Computed values

We ran PET-OMat-S (machine-learned potential) on SrAu₂AgAl₂ intermetallic in C2/m and found that its volume is 21.6 Å³/atom.
When Rb4TeSe in P4/mmm is calculated with r2SCAN+D4, the volume is 47.2 Å³/atom.